Simulation summary

We ran GGA-PBEsol on hexagonal intermetallic Mn5Pt in P-62m and found that its formation enthalpy is -0.10 eV/atom.